Calculated properties

## AuBaPdSn2 (space group P4/nmm)
r2SCAN results
ε2^inter(3 eV): 5.6
ε2^inter(5 eV): 6.5

## Y3Ga4Si2 (space group C2/m)
r2SCAN results
ε2^inter(3 eV): 13
ε2^inter(5 eV): 9.6

## Ir9LaSc2 (space group R-3m)
r2SCAN results
ε2^inter(3 eV): 18
ε2^inter(5 eV): 8.1

## Sc5Ti (space group Cmmm)
r2SCAN results
ε2^inter(0.5 eV): 43
ε2^inter(0.75 eV): 43
ε2^inter(1 eV): 31
ε2^inter(1.25 eV): 24
ε2^inter(1.5 eV): 20
ε2^inter(2 eV): 13

## Lu4Ni13C4 (space group Cmmm)
r2SCAN results
ε2^inter(3 eV): 11
ε2^inter(5 eV): 7.2

## CoGeLa2 (space group P21/m)
r2SCAN results
ε2^inter(0.5 eV): 26
ε2^inter(0.75 eV): 30
ε2^inter(1 eV): 24
ε2^inter(1.25 eV): 24
ε2^inter(1.5 eV): 23
ε2^inter(2 eV): 17

## In7Pt4Y3 (space group C2/m)
r2SCAN results
ε2^inter(0.5 eV): 82
ε2^inter(0.75 eV): 68
ε2^inter(1 eV): 48
ε2^inter(1.25 eV): 33
ε2^inter(1.5 eV): 28
ε2^inter(2 eV): 18

## Al15HfTb4 (space group R-3m)
r2SCAN results
ε2^inter(0.5 eV): 70
ε2^inter(0.75 eV): 57
ε2^inter(1 eV): 47
ε2^inter(1.25 eV): 31
ε2^inter(1.5 eV): 28
ε2^inter(2 eV): 26